Calculated properties

self-trapped holes (a peroxide at charge +2) in amorphous InGaZnO4 (cooled at 3 K/ps), on atoms within a few Å of an O site at the top of the valence band, originally bonded to Zn at 1.86 Å, In at 2.03 Å, In at 2.10 Å by DD-PBE0 (remark: a learned potential made the glass; not checked against measurements, and a related check on crystals missed; a single hole may be bound too weakly; one site in one model) => E_c − ε(1+/2+) 1.14 eV, E_c − ε(0/1+) 2.49 eV, ε(1+/2+) − E_v 2.35 eV, ε(0/1+) − E_v 1.01 eV